Computed values

an As vacancy near the interface of HfO2 on GaAs(110), 0.9 Å into the GaAs from interface 1, the upper (110) face of GaAs against HfO2, at a site bonded to 3 Ga + 1 Hf by DFT-r2SCAN (remark: one site in one model; a metastable level in HSE06; the same calculation in HSE06 missed its lab check) -> defect transition level (+3/+2) above EV of GaAs 0.03 eV